NbWTe4 (No. 187), -1% biaxial strain parallel to (0001)
functional: GGA-PBEsol
DOS within ~0.2 eV of EF: 0.620 states/eV per atom